At the LDA level, the (11-20) surface of Ga4AlP5 in R3m (5.7 Å film) shows an E_surf of 1.07 J/m².